In4 N1 P3, thin film exposing the (11-20) face, ca. 10 Å thick, outermost phosphorus exchanged for arsenic by HSE06 → ionization potential 5.42 eV
(100)-oriented orthorhombic Mg1 Pd4 Pt1 surface (space group Cmmm, orthorhombic), thickness t = 7.8 Å by r²SCAN+SOC (remark: doubtful: it includes the strain energy of another functional's geometry) → surface energy 1.72 J/m²
hexagonal In2 Pt3 (space group P6₃/mmc, hexagonal), thallium substituting for indium (TlIn) (site 2 of 3), on 1 of 16 sublattice sites by r²SCAN+SOC (remark: doubtful) → density of states within about 0.4 eV of the Fermi level 0.242 states/eV per atom
tetragonal magnesium sulfate (MgSO₄) (space group I-4, tetragonal), tellurium substituting for sulfur (TeS), on 1 of 4 sublattice sites by PBEsol → onset of strong absorption (10 per μm) 4.455 eV, reflectance at 589 nm 4.608 %, refractive index at 589 nm 1.547, extinction coefficient at 589 nm 0.000, refractive index at 193 nm 1.679, extinction coefficient at 193 nm 0.015
(101)-oriented tetragonal Ag2 Au4 Ca1 surface (space group I4/mmm, tetragonal), thickness t = 4.3 Å by r²SCAN → surface energy 1.00 J/m²
(001)-oriented monoclinic Ag1 Sr1 Te3 V1 surface (space group P2₁/m, monoclinic), thickness t = 9.4 Å by HISS (remark: doubtful: it includes the strain energy of another functional's geometry) → surface energy 0.22 J/m²
rhombohedral Co1 Ni4 Pd2 (space group R3m, rhombohedral) by EAM (force field) → bulk modulus 154 GPa
(100)-oriented orthorhombic Cu1 La3 surface (space group Imm2, orthorhombic), thickness t = 3.6 Å by PBEsol → density of states within about 0.2 eV of the Fermi level 1.552 states/eV per atom